Simulation summary

1. Ni3Fe [P63/mmc], (0001) surface, 8.0 Å film: LDA (VWN) (remark: doubtful: it includes the strain energy of another functional's geometry) E$_{surf}$ 2.56 J m⁻²
2. Z-phase NbCrN(110) surface, film thickness 10.6 Å: PBEsol E$_{surf}$ 2.23 J m⁻²
3. Hf$_{2}$InN(11$\bar{2}$0) surface [R3m, no. 160], film thickness 6.4 Å: PET-OMat-S (machine-learned potential) E$_{surf}$ 1.63 J m⁻²
4. IrIn$_{2}$BiO$_{8}$(010) surface [Cmmm, no. 65], film thickness 3.5 Å: MACE-MPA-0 (machine-learned potential) (remark: not the ground state) E$_{surf}$ 0.55 J m⁻²
5. Sc$_{2}$TiMnSi$_{2}$(001) surface [P$\bar{4}$m2, no. 115], film thickness 7.0 Å: PBEsol+SOC E$_{surf}$ 1.21 J m⁻²
6. BaCuSb(11$\bar{2}$0) surface [P6$_{3}$/mmc, no. 194], film thickness 6.8 Å: N12 (remark: doubtful: it includes the strain energy of another functional's geometry) E$_{surf}$ 0.62 J m⁻²
7. La$_{2}$RhAl$_{4}$Ge$_{2}$(100) surface [I4/mmm, no. 139], film thickness 6.4 Å: r²SCAN E$_{surf}$ 1.22 J m⁻²
8. Hf$_{5}$N$_{4}$(100) surface [I4/m, no. 87], film thickness 7.1 Å: BEEF-vdW (remark: doubtful: it includes the strain energy of another functional's geometry) E$_{surf}$ 2.20 J m⁻²
9. Hf$_{2}$TiC$_{2}$(001) surface [C2/m, no. 12], film thickness 11.7 Å: PET-OMat-S (machine-learned potential) E$_{surf}$ 1.79 J m⁻²
10. HfCu$_{2}$(11$\bar{2}$0) surface [P6/mmm, no. 191], film thickness 10.6 Å: HSE06 (remark: doubtful: it includes the strain energy of another functional's geometry) E$_{surf}$ 1.99 J m⁻²
11. Sc3PdO [I4/mcm], (100) surface, 12.1 Å film: SevenNet-l3i5 (machine-learned potential) E$_{surf}$ 0.88 J m⁻²
12. SrSO3 [P21/m], (010) surface, 7.9 Å film: LDA (remark: doubtful: it includes the strain energy of another functional's geometry) E$_{surf}$ 0.83 J m⁻²